First-principles data

HfN3Y2 (110) surface (I4/mmm), 9.5 Å film; rev-vdW-DF2; density of states N(E) averaged over approximately EF ± 0.2 eV: 0.199 states/eV per atom